DFT results

hexagonal Pd6Ge2Sb in P-62m, No. 189, (10-10)-oriented surface, 18.5 Å thick by HSE06 → mean density of states in a window of roughly ±0.2 eV centred on EF 0.161 states/eV per atom
Ru4PdSi5 in P4/mmm, (110) surface, 4.1 Å film by optB88-vdW (remark: doubtful: it includes the strain energy of another functional's geometry) → γ_surf 1.50 J/m²
RaCaScSbO6 in F-43m by Hartree-Fock (remark: doubtful: it includes the strain energy of another functional's geometry) → E_mix (ref. Ra2ScSbO6 and Ca2ScSbO6, both Fm-3m) 29.74 meV per atom
Si7C3 in I-4m2 by PBEsol → mean density of states in a window of roughly ±0.4 eV centred on EF 0.215 states/eV per atom
Zr2O in P42/mnm, (001) surface, 8.1 Å film by LDA → work function Φ 3.57 eV
Ta7Ag in Im-3m by PBEsol (remark: doubtful: two programs disagree under PBEsol) → RI at 589 nm 2.646, imaginary refractive index (589 nm) 4.050, imaginary refractive index (193 nm) 2.722
Ru2Co2CuAl5 in P4/mmm by r²SCAN+rVV10 (remark: doubtful) → mean density of states in a window of roughly ±0.2 eV centred on EF 0.316 states/eV per atom
LaZnIn in P63mc, Mg substituting for Zn, 1 in 8 by HSEsol → mean density of states in a window of roughly ±0.4 eV centred on EF 0.198 states/eV per atom